DFT results

According to r²SCAN+rVV10, iPrOH adsorbed on fluorinated bixbyite In2O3(111), with 3.4 bridging F per nm² (coverage 0.56 per nm², intact) has a surface deformation energy of 0.20 eV, an energy cost of distorting the adsorbate from its free geometry to its adsorbed geometry of 0.06 eV, an adsorbate-surface interaction energy E_int at the adsorbed geometry of -1.74 eV and an Ec^nl contribution to E_ads of -0.29 eV.

At the r²SCAN+rVV10 level, CH4 on α-quartz SiO2(10-10) hydroxylated with 7.6 vicinal ≡Si–OH per nm² (non-dissociative adsorption, θ = 0.76 nm⁻²) shows a surface deformation energy of 0.00 eV, an energy cost of distorting the adsorbate from its free geometry to its adsorbed geometry of 0.00 eV, an adsorbate-surface interaction energy E_int at the adsorbed geometry of -0.14 eV, an Ec^nl contribution to E_ads of -0.09 eV, a ΔZPE of adsorption of 0.03 eV and a maximum adsorbate vibrational wavenumber (harmonic approximation) of 3150 cm-1.